- InGaZnO4 with an amorphous structure, O atom (of a hydroxyl; neighbours Ga at 1.90 Å (which has 4 O), In at 2.17 Å (5 O); H at 0.981 Å; 0.98 Å from the defect) at interstitial H (charge +1; as a hydroxyl; nearest metals Ga at 2.5 Å, Ga at 2.6 Å, In at 2.6 Å, Ga at 2.9 Å and Zn at 3.1 Å): HSE06 on r²SCAN geometries (remark: such values missed their lab check; a learned potential made the glass) nuclear quadrupole coupling constant C_Q of ¹⁷O 8.00 MHz, asymmetry parameter η of the electric field gradient tensor 0.50